{"formula": "4H-silicon carbide", "sg": "P6_3mc", "case": "Ta at an interstitial site (Ta_{i}), 4H polytype, charge 0, spin 1/2, about C3v symmetry, nucleus: C with 4 Si at 1.79 to 2.00 Å and 1 Ta at 2.20 Å, 2.2 Å from the atom with the most spin, mean of 3 alike", "xc": "r²SCAN on HSE06 geometries", "remark": "in a test radical the isotropic part was over 25% off the all-electron value", "isotropic HFCC for ¹³C [MHz]": 9.10, "dipolar ¹³C hyperfine coupling constant T (A∥ = a_iso + 2T) [MHz]": 4.45}